Calculated properties

At the N12 level, tetragonal CuGa$_{2}$V (P4/mmm, #123) shows a ΔH$_{f}$ of -0.3 eV atom⁻¹.
At the MACE-MPA-0 (machine-learned potential) level, monoclinic CdPb$_{3}$S$_{3}$Se$_{3}$Zn$_{2}$ (Cm, #8) shows a ΔH$_{f}$ of -0.5 eV atom⁻¹.
According to MACE-MPA-0 (machine-learned potential), monoclinic Ag$_{2}$CoY$_{8}$ (C2/m, #12) has a ΔH$_{f}$ of -0.1 eV atom⁻¹.
At the r2SCAN meta-GGA level, tetragonal CrCs$_{3}$O$_{8}$ (I-42m, #121) shows a ΔH$_{f}$ of -1.3 eV atom⁻¹.
According to rev-vdW-DF2, monoclinic CdS$_{6}$V$_{2}$ (C2/m, #12) has a ΔH$_{f}$ of -0.7 eV atom⁻¹.
According to PET-OMat-S (machine-learned potential), BaRu3Ni2 (P6/mmm) has a ΔH$_{f}$ of 0.4 eV atom⁻¹.
According to MACE-MPA-0 (machine-learned potential), monoclinic MoNbTa$_{4}$ (C2/m, #12) has a ΔH$_{f}$ of -0.1 eV atom⁻¹.
At the HSE06 hybrid DFT level, monoclinic AlGaK$_{2}$Se$_{4}$ (C2, #5) (C2-type order, 33% pairs of dissimilar atoms) shows a ΔH$_{f}$ of -1.2 eV atom⁻¹.
At the PBEsol+D3 level, monoclinic Ca$_{2}$Cl$_{2}$OS (C2, #5) (remark: doubtful: it includes the strain energy of another functional's geometry) shows a ΔH$_{f}$ of -2.2 eV atom⁻¹.
According to HSE06 hybrid DFT, orthorhombic Ag$_{2}$GeSnTe$_{4}$ (Fmm2, #42) (remark: doubtful: it includes the strain energy of another functional's geometry) has a ΔH$_{f}$ of -0.1 eV atom⁻¹.
According to PET-OMat-S (machine-learned potential), Cu4ZnAl (P-1) has a ΔH$_{f}$ of -0.1 eV atom⁻¹.
According to r2SCAN meta-GGA, Mn5Pt3 (P4/mmm) (remark: doubtful: it includes the strain energy of another functional's geometry) has a ΔH$_{f}$ of -0.4 eV atom⁻¹.